According to DFT-r2SCAN, Sc$_{5}$AsSe$_{4}$ (I4/m, tetragonal) has a density of 5.01 g/cm³, an energy above competing phases of 14 meV/atom, a cohesive energy of 5.10 eV/atom and a states at Fermi level of 0.59 per eV per atom. At the Boltzmann equation in r2SCAN+U level, Zr$_{2}$MoO$_{6}$ (P$\bar{1}$, triclinic) (remark: without scattering by spins) shows a ratio of the best direction's lattice thermal conductivity to the worst's at 300 K by the Boltzmann equation in r2SCAN+U of 1.76, a lattice thermal conductivity in its worst direction at 300 K by the Boltzmann equation in r2SCAN+U of 13.13 W/(m K) and a mean lattice thermal conductivity in r2SCAN+U at 300 K of 17.72 W/(m K).